crystal  case  method  remark  result
amorphous Si3N4 with 4.3 NH2 and 4.3 NH per nm²  reaction [C4H7O2]* + Hf(NMe2)4 → NMe2* + [C4H7O2]Hf(NMe2)3 (Hf(NMe2)4 = tetrakis(dimethylamido)hafnium) at a full inhibitor layer of butanoic acid (bound by nPrCOOH + NH2* → C4H7O2* + NH3; 4.3 per nm²), less one molecule per cell,, 1.16 nm² cell  r2SCAN+rVV10  one patch of a glass that a learned potential made; the slab has a lower form  Bader partial charge on the reacting Si atom in the transition-state structure 3.14 e; Bader partial charge on the reacting O atom in the transition-state structure -1.39 e; Bader partial charge on the reacting Hf atom in the transition-state structure 2.46 e; Bader partial charge on the reacting N atom in the transition-state structure -1.20 e
low-cristobalite SiO2(101) with 4.9 F per nm²  ligand transfer F* + Ga(CH3)3 → CH3* + GaF(CH3)2, which hands CH3 to a top Si atom (originally bonded to 3 O and 1 F), A = 1.63 nm² per surface cell  r2SCAN+rVV10  -  net Bader charge on the reacting Si atom at the saddle point 3.31 e; net Bader charge on the reacting F atom at the saddle point -0.87 e; net Bader charge on the reacting Ga atom at the saddle point 1.43 e; net Bader charge on the reacting C atom at the saddle point -0.67 e